DFT results

Compound & Space group & Method & Remark & Highest zone-center phonon frequency [cm⁻¹] \\
\hline
SrAl2SiSn & No. 156 & PBEsol & without LO-TO splitting & 324 \\